Computed values

[r2SCAN] Ti9ZnIn2 (P4/mmm), neutral titanium-site vacancy (site 4 of 4), 24-atom cell: mean outward shift of the defect site's first shell of neighbours = -0.005 Å, largest shift of a host atom = 0.094 Å
[r2SCAN] Ni5InTe (P4/mmm), neutral indium-site vacancy, 28-atom cell: mean outward shift of the defect site's first shell of neighbours = -0.122 Å, largest shift of a host atom = 0.142 Å
[r2SCAN] Li4Sr3Si2N6 (C2/m), neutral silicon-site vacancy, 45-atom cell: mean outward shift of the defect site's first shell of neighbours = 0.259 Å, largest shift of a host atom = 0.311 Å
[r2SCAN] In7AlP6As2 (R3m), neutral P vacancy (site 6 of 6), 48-atom cell: mean outward shift of the defect site's first shell of neighbours = -0.305 Å, largest shift of a host atom = 0.620 Å
[r2SCAN] SrPdSb (P63/mmc), neutral strontium-on-antimony antisite, 24-atom cell: mean outward shift of the defect site's first shell of neighbours = 0.163 Å, largest shift of a host atom = 0.207 Å
[r2SCAN] Ca3Cu2Zn2Sb4 (P-3m1), neutral copper-site vacancy, 44-atom cell: mean outward shift of the defect site's first shell of neighbours = -0.045 Å, largest shift of a host atom = 0.072 Å
[r2SCAN] CsSn2Br5 (Fmmm), neutral bromine-site vacancy (4-fold site), 32-atom cell: mean outward shift of the defect site's first shell of neighbours = 0.241 Å, largest shift of a host atom = 0.282 Å
[HSE06] CaTiP2O8 (C2/m), neutral phosphorus-site vacancy, 36-atom cell: mean outward shift of the defect site's first shell of neighbours = -0.318 Å, largest shift of a host atom = 1.590 Å